Calculated properties

We ran r²SCAN on monoclinic Ag2CaI4 in C2/m, #12 and found that its elastic Debye temperature is 104.5 K.
We ran BEEF-vdW on In2Si2O7 in C2/m (+1.6% uniaxial strain along [001], other dimensions held) and found that its computed band gap is 3.01 eV.
We ran r²SCAN on trigonal Ti6Y2N in P-3m1, #164 (at p = 4.5 GPa) and found that its volume is 18.0 Å³/atom.
We ran PBEsol on SrRh2SiGe in P4/nmm and found that its shear modulus (Hill average) is 47.16 GPa, its Young's modulus (Hill average) is 125.9 GPa, its energy relative to the Cm structure is 78.03 meV/atom, its Poisson's ratio (Hill average) is 0.335, its longitudinal speed of sound in a polycrystal is 5.074 km/s and its transverse speed of sound in a polycrystal is 2.526 km/s.
When Ti2V2C3 in R3m is calculated with MN15-L, the density of states within about 0.2 eV of the Fermi level is 0.400 states/eV per atom.
We ran r²SCAN on cubic HfFeCu4 in F-43m, #216 and found that its formation energy is 0.01 eV/atom.
We ran LDA on tetragonal LiFeO2 (lithium iron(III) oxide) in I4_1/amd, #141 (↑↓↑↓ spin order) (remark: doubtful) and found that its largest spin moment on one atom is 2.321 μB and its energy relative to the parallel start is 118.5 meV per Fe atom. Measurements on LiFeO2 (tetragonal, I41/amd) find an ordered moment of 4.5 μB (for Fe, 77 K).
When tetragonal V4GaGe in P4/mmm, #123 is calculated with r²SCAN, the lattice constant a is 3.156 Å, the lattice constant c is 8.196 Å, the density is 7.040 g/cm³ and the mean distance to the nearest neighbour is 2.585 Å.